Computed values

Ta solute atom at an W lattice site, coherent TB on (112), in W (space group Im-3m, no. 229) was studied in RPBE on r2SCAN geometries (remark: not checked against measurements), where its E_seg at the site nearest the fault plane, negative for binding equals 0.005 eV.
the reaction Si₃H₈* → SiH₃SiH₂* + SiH₃* on Si-terminated tetragonal MoSi₂(112) precovered with 5.6 I per nm² (supercell area of 1.24 nm²) was studied in harmonic transition-state theory on r2SCAN+rVV10//rev-vdW-DF2 (remark: the same calculation in rev-vdW-DF2 missed its lab check on clean surfaces' barriers; the surface itself rearranges; the layer rearranges into a higher form than its reference, and a lower one may exist; the barrier may be far too high, as the path may not begin at the reactant's lowest pose; the search may have missed a lower arrangement of the layer; only an estimate, as no saddle converged), where its log₁₀(k_−1/s⁻¹), reverse step, per site with θ = 1 for each reacting adsorbate, T = 300 °C equals -12.1.
Within DFT (r2SCAN), an O atom (bonded to 4 Zn; to 3 Zn without the defect; 3.35 Å from the defect) at interstitial H (charge -1; as a hydroxyl; nearest metals Zn at 2.4 Å, Zn at 2.5 Å, Zn at 2.5 Å, Zn at 2.8 Å and Zn at 3.1 Å) in amorphous Ga-Zn oxide (Ga:Zn = 1:5) (remark: not checked against measurements; a learned potential made the glass; it may ionize in a larger cell; metals trap two of the electrons, and in HSE06 such forms are almost never as stable as charge +1; without the cell's charged background, about 0.2 eV higher per unit of positive charge; with the core hole its sign may differ) is found to have an initial-state contribution to the O 1s binding energy shift from the average over O atoms in the defect-free film of -0.50 eV and an initial-state O 1s core-level binding energy shift relative to the same atom in the defect-free structure of -0.01 eV.
gaseous RuOCl2 (name: dichlorooxoruthenium) was studied in binary-encounter-Bethe (BEB) theory on G0W0 levels//ωB97X-D3(BJ) (remark: not checked against measurements; a ground state's spin is unsure), where its electron-impact TICS at 12 eV equals 0.354 Å², its electron-impact TICS at 15 eV equals 1.91 Å², its electron-impact TICS at 20 eV equals 4.93 Å², its electron-impact TICS at 30 eV equals 9.03 Å², its electron-impact TICS at 50 eV equals 12.4 Å² and its electron-impact TICS at 70 eV equals 13.2 Å².
wurtzite AlN co-doped with Mg (16.7% of cation sites) and Hf (16.7% of cation sites) ((0001) film with εxx = εyy = -3% in the film plane, one Al₃₂Mg₈Hf₈N₄₈ SQS supercell, all dipoles reversed together via the layered hexagonal structure) was studied in DFT (PBEsol) (remark: not checked against measurements), where its ferroelectric switching barrier equals 447.2 meV per formula unit, its energy difference between the reversed and initial states at fixed dopant positions equals -5.4 meV per formula unit and its spontaneous polarization Ps (half the switched charge along c) equals 133.4 μC/cm2.
interstitial H in the Ti(0001) subsurface (1.9 H/nm², most stable site at a depth of 2.15–4.3 Å) was studied in BEEF-vdW on rescaled rev-vdW-DF2 geometries (remark: magnetic, but relaxed without spin), where its energy change per hydrogen atom absorbed from H₂ gas (negative if energy is released) equals -0.33 eV.
Within RPBE//rev-vdW-DF2, the step H₂O* → OH* + H* on hfac-precovered Ir(211) (1.6 hfac/nm²) (1.82 nm² cell, hfac: hexafluoroacetylacetonate) (remark: not checked against measurements) is found to have a ΔEr (each adsorbed species calculated separately) of -0.51 eV.
The reaction O-GaEt2* + N2O → O-GaEt(OEt)* + N2 (oxidant's insertion; following O-H* + GaEt3 → O-GaEt2* + C2H6; the grafted Ga is bonded to one O and one OH of the surface) on (101)-oriented alpha-cristobalite SiO₂ with a silanol number of 4.9 OH/nm2 (all single silanols) (cell area 1.63 nm²) was studied in transition-state theory on HSE06-D3(BJ)//r2SCAN+rVV10 with a ωB97M-V cluster correction (remark: not checked against measurements), where its log10 reaction rate (s⁻¹ per free site, from the gas, 1 Torr, 100 °C) equals -22.5, its log10 reaction rate (s⁻¹ per free site, from the gas, 1 Torr, 200 °C) equals -17.0, its log10 reaction rate (s⁻¹ per free site, from the gas, 1 Torr, 300 °C) equals -13.4, its log10 reaction rate (s⁻¹ per free site, from the gas, 1 Torr, 400 °C) equals -10.8, its base-10 logarithm of the forward reaction rate constant (s⁻¹) from the adsorbed complex at 100 °C equals -15.8 and its base-10 logarithm of the forward reaction rate constant (s⁻¹) from the adsorbed complex at 200 °C equals -9.8.